DFT results

## near-interface N dangling bond with mixed back bonds (two Ga, one Al) for Si₃N₄ on polar-oriented Al₀.₂₅Ga₀.₇₅N, 1.0 Å into the Al0.25Ga0.75N from interface 2, the N face, (000-1), of Al0.25Ga0.75N against Si3N4, total charge 0, reaction: N-H → bare N + H on a nearby anion
HSE06 hybrid DFT results
remark: one path at one site in one model; the bonds that change differ from those named; not checked against measurements
Ea (forward): 0.71 eV
reverse energy barrier: 1.24 eV
reaction energy ΔEr (EFS − EIS): -0.54 eV

## threefold-coordinated Si atom bonded to two Si and one O, close to the HfO₂/Si(001) interface, 0.6 Å into the Si from interface 2, the lower (001) face of Si against HfO2, total charge 0, reaction: Si-H → bare Si + H on a nearby anion
HSE06 hybrid DFT results
remark: one path at one site in one model; this method missed its lab check
Ea (forward): 1.57 eV
reverse energy barrier: 0.21 eV
reaction energy ΔEr (EFS − EIS): 1.36 eV